HSE run on Hg2SnPbAs4 (I-42m), on the lattice of Hg2SnGeAs4 finished: mean density of states in a window of roughly ±0.2 eV centred on EF = 0.050 states/eV per atom